At the r2SCAN+rVV10 level, the reaction Al-O + HBr → Al-Br + H-O of one molecule with one Al-O bond in amorphous Al2SiO5 (at one 1.81 Å bond picked as typical, with the attacked Al bonded to 4 O, and the leaving O to 3 Al at angles of 110° and 115° to the bond, in the product) (remark: a learned potential made the glass; other bonds change too; the attacked bond doesn't fully break; the search may have missed a lower form) shows a Bader charge of the attacked Al of 2.50 e, a Bader charge of the leaving O of -1.55 e, a Bader charge of the molecule's Br of -0.76 e and a Bader charge of the transferred H of 0.68 e.